Simulation summary

O vacancy close to the SiO$_{2}$/Si$_{0.25}$Ge$_{0.75}$(001) interface, with unstrained Si$_{0.25}$Ge$_{0.75}$, a-SiO$_{2}$ side, 0.5 Å from interface 2, site with 2 Si nearest neighbors
functional: r²SCAN
remark: one site in one model; shallow levels aren't counted
stable charge across the gap of Si0.25Ge0.75: 0.00 e